compound; space group; case; method; formation energy [eV]
LaIn3; Pm-3m, no. 221; neutral antisite indium on the lanthanum sublattice, supercell of 32 atoms, under lanthanum-rich conditions; PBE; 3.37